Formula  Symmetry  Case  Theory  Result
Sc3Sb2Se  Immm  uniaxial [100] strain of -3.6%  r2SCAN+SOC  density of states within about 0.2 eV of the Fermi level 0.362 states/eV per atom; energy relative to the unstrained cell 9.780 meV/atom; uniaxial stress, positive in tension -3.692 GPa
ordered TaW0.5Mo0.5C2  P3m1  lattice fixed to that of Ta2WMoN4  SCAN  density of states within about 0.2 eV of the Fermi level 0.566 states/eV per atom
SbTeO  I4/mmm  -  DFT (PBEsol)  density of states within about 0.2 eV of the Fermi level 0.196 states/eV per atom
SrMg2PtPb  I4mm  -  DFT (PBEsol)  density of states within about 0.2 eV of the Fermi level 0.600 states/eV per atom; elastic constant C11 47.38 GPa; elastic constant C12 52.75 GPa; elastic constant C13 48.72 GPa; elastic constant C33 70.50 GPa; elastic constant C44 22.95 GPa
ScRhPt2  P4/mmm  uniaxial [100] strain of -2%  DFT (r2SCAN)  density of states within about 0.2 eV of the Fermi level 0.795 states/eV per atom; mean Fermi velocity 4.506 10⁵ m/s; energy relative to the unstrained cell 4.096 meV/atom; uniaxial stress, positive in tension -4.152 GPa
NiCo2SiGe  P-6m2  external pressure of 12 GPa  DFT (r2SCAN)  density of states within about 0.2 eV of the Fermi level 0.804 states/eV per atom; Drude plasma energy (mean over directions) 4.321 eV; Drude plasma energy (in the basal plane) 4.702 eV; Drude plasma energy (along c) 3.435 eV; resistivity times mean free path, ρλ (mean over directions) 10.48 10⁻¹⁶ Ω m²; resistivity times mean free path, ρλ (in the basal plane) 9.267 10⁻¹⁶ Ω m²
Hf4InPtN2  P-6m2  -  DFT (PBEsol)  density of states within about 0.2 eV of the Fermi level 0.497 states/eV per atom; shear modulus (Hill average) 88.43 GPa; Young's modulus (Hill average) 227.8 GPa; elastic constant C11 278.0 GPa; elastic constant C12 109.7 GPa; elastic constant C13 133.6 GPa
cobalt monoboride  P63/mmc  lattice fixed to that of PtB  DFT (PBEsol)  density of states within about 0.2 eV of the Fermi level 0.562 states/eV per atom; mean Fermi velocity 1.713 10⁵ m/s; largest spin moment on one atom 0.000 μB
NbRu2Al  Fm-3m  -  DFT (r2SCAN)  density of states within about 0.2 eV of the Fermi level 0.045 states/eV per atom
Al2BiSbTe4  P2/m  at 3 GPa  DFT (LDA)  density of states within about 0.2 eV of the Fermi level 0.424 states/eV per atom
Nb3AsN  Pm-3m  -  r2SCAN+D3(BJ)-ATM+SOC  density of states within about 0.2 eV of the Fermi level 0.338 states/eV per atom
Zr2MoAu  P4/mmm  shear strain of +1.5% between the [100] and [001] directions  MS-PBEl  density of states within about 0.2 eV of the Fermi level 0.773 states/eV per atom; mean Fermi velocity 4.004 10⁵ m/s; energy relative to the unstrained cell 0.427 meV/atom; shear stress 0.521 GPa
Mg2YPd2  I4/mmm  -  hybrid DFT (HSE06)  density of states within about 0.2 eV of the Fermi level 0.435 states/eV per atom
RhCu5  R32  -  hybrid DFT (HSE06)  density of states within about 0.2 eV of the Fermi level 0.296 states/eV per atom
Nb5Pt3  Cmmm  -  DFT (r2SCAN)  density of states within about 0.2 eV of the Fermi level 0.719 states/eV per atom
LaAgCuAl3  P-6m2  lattice fixed to that of LaAgCuZn3  SCAN+rVV10  density of states within about 0.2 eV of the Fermi level 0.249 states/eV per atom
Na2BaPtO4  I-4m2  -  r2SCAN+D3(BJ)-ATM  density of states within about 0.2 eV of the Fermi level 1.175 states/eV per atom
NbCoMo4  Cmm2  (001) in-plane biaxial strain of +0.8%  SCAN  density of states within about 0.2 eV of the Fermi level 0.723 states/eV per atom
In2PdNi  P4/mmm  -  DFT (r2SCAN)  density of states within about 0.2 eV of the Fermi level 0.380 states/eV per atom; mean Fermi velocity 8.339 10⁵ m/s
CdHg2STe2  C222  -  DFT (r2SCAN)  density of states within about 0.2 eV of the Fermi level 0.022 states/eV per atom
SrMg2Zn2  I4/mmm  -  DFT (r2SCAN)  density of states within about 0.2 eV of the Fermi level 0.575 states/eV per atom; Drude plasma energy (mean over directions) 6.540 eV; Drude plasma energy (in the basal plane) 6.544 eV; Drude plasma energy (along c) 6.531 eV; resistivity times mean free path, ρλ (mean over directions) 10.05 10⁻¹⁶ Ω m²; resistivity times mean free path, ρλ (in the basal plane) 9.714 10⁻¹⁶ Ω m²
Ru2Cu  P-6m2  -  DFT (PBEsol)  density of states within about 0.2 eV of the Fermi level 0.840 states/eV per atom; spin polarisation near the Fermi level 0.36 %; largest spin moment on one atom 0.344 μB
Zr2AuZn  Pmm2  -  DFT (r2SCAN)  density of states within about 0.2 eV of the Fermi level 0.917 states/eV per atom; mean Fermi velocity 2.885 10⁵ m/s; Drude plasma energy (mean over directions) 3.848 eV; resistivity times mean free path, ρλ (mean over directions) 13.61 10⁻¹⁶ Ω m²
Ru2Ni  P-3m1  +1.6% biaxial strain in the (0001) plane  hybrid DFT (HSE06)  density of states within about 0.2 eV of the Fermi level 0.960 states/eV per atom; mean Fermi velocity 5.013 10⁵ m/s
Nb3Rh  Pm-3n  +1.5% biaxial strain in the (001) plane  DFT (PBEsol)  density of states within about 0.2 eV of the Fermi level 0.793 states/eV per atom; energy relative to the unstrained cell 10.10 meV/atom; mean in-plane stress, positive in tension 6.324 GPa
ordered Sc2Si0.5Ge0.5S  I-4m2  -  SCAN+rVV10  density of states within about 0.2 eV of the Fermi level 0.175 states/eV per atom
Ca2ZnSn  P4/mmm  -  hybrid DFT (HSE06)  density of states within about 0.2 eV of the Fermi level 0.350 states/eV per atom; mean Fermi velocity 7.667 10⁵ m/s; shear modulus (Hill average) 23.21 GPa; Young's modulus (Hill average) 57.44 GPa; elastic constant C11 73.20 GPa; elastic constant C12 3.73 GPa
VTi3Si2Ge2  Pm  on the lattice of ZrTi3Si2Ge2  DFT (PBEsol)  density of states within about 0.2 eV of the Fermi level 0.668 states/eV per atom
MoPtSe4  P-6m2  -  LDA+SOC  density of states within about 0.2 eV of the Fermi level 0.527 states/eV per atom
Ga2AlPN2  P3m1  -  DFT (r2SCAN)  density of states within about 0.2 eV of the Fermi level 0.057 states/eV per atom
ScCuCoGa  F-43m  lattice fixed to that of ScIrCoGa  LAK  density of states within about 0.2 eV of the Fermi level 0.294 states/eV per atom; mean Fermi velocity 5.417 10⁵ m/s; spin polarisation near the Fermi level 27.35 %; largest spin moment on one atom 1.765 μB
ZrVP  P-62m  -  PBEsol+SOC  density of states within about 0.2 eV of the Fermi level 0.784 states/eV per atom; largest spin moment on one atom 0.873 μB; largest orbital moment on one atom, in size 0.003 μB